Simulation summary

Calculations on decomposition of adsorbed CCCCC to adsorbed CCC and adsorbed C2 on Al/Co-terminated CoAl(110) with harmonic transition-state theory on optB88-vdW//rev-vdW-DF2 (remark: the same calculation in rev-vdW-DF2 missed its lab check on barriers; the program warned about an electronic state) yield a log₁₀(k_−1/s⁻¹), reverse step, per site with θ = 1 for each reacting adsorbate, T = 300 °C of 1.0.
Calculations on a V_O defect in the vicinity of the polar-face 4H-SiC/nitrided SiO2 interface (4.6 Å inside amorphous SiO2 from interface 1 between nitrided SiO2 and the (0001) Si face of 4H-SiC, 2-fold Si-coordinated site) with HSE06 hybrid DFT (remark: one site in one model; this method missed its lab check) yield a +2/0 CTL referenced to the 4H-SiC VBM of 0.00 eV, an E_C − E(+2/0) for 4H-SiC of 3.14 eV, a +2/0 CTL referenced to the VBM of amorphous SiO2 of 2.52 eV and a (+2/0) charge transition level below the CBM of amorphous SiO2 of 4.96 eV.